{"formula": "Zr6PtGe2", "sg": "P31m", "case": "neutral Pt interstitial, 27-atom cell", "xc": "hybrid DFT (HSE06)", "density of states within about 0.4 eV of the Fermi level [states/eV per atom]": 0.637}
{"formula": "tetragonal AuCu₂GeTe₄", "sg": "I-42m", "xc": "DFT (PBEsol)", "density of states within about 0.4 eV of the Fermi level [states/eV per atom]": 0.410}
{"formula": "monoclinic WSi₅C₆", "sg": "P2", "xc": "r²SCAN+SOC", "density of states within about 0.4 eV of the Fermi level [states/eV per atom]": 0.372}
{"formula": "Mg3In", "sg": "P63/mmc", "xc": "DFT-LDA", "density of states within about 0.4 eV of the Fermi level [states/eV per atom]": 0.406}
{"formula": "orthorhombic Ti₅GeSi₂", "sg": "Fmmm", "case": "neutral titanium vacancy (11-fold site), calculated in a cell of 32 atoms", "xc": "DFT (r2SCAN)", "density of states within about 0.4 eV of the Fermi level [states/eV per atom]": 0.968}
{"formula": "trigonal ordered Ba₀.₇₅Sr₀.₂₅Mg₂", "sg": "P3m1", "case": "substitutional calcium on the barium site (next to 3 Ba, 12 Mg and 1 Sr), sublattice concentration 1/9", "xc": "HSEsol", "density of states within about 0.4 eV of the Fermi level [states/eV per atom]": 0.657}
{"formula": "cubic Pt₇Al intermetallic", "sg": "Fm-3m", "case": "neutral aluminum vacancy, calculated in a cell of 32 atoms", "xc": "DFT (PBEsol)", "density of states within about 0.4 eV of the Fermi level [states/eV per atom]": 1.006}
{"formula": "tetragonal zirconium titanium vanadium carbide Zr₂Ti₃VC₆", "sg": "P4/mmm", "case": "substitutional tantalum on the zirconium site, sublattice concentration 1/8", "xc": "DFT (r2SCAN)", "density of states within about 0.4 eV of the Fermi level [states/eV per atom]": 0.269}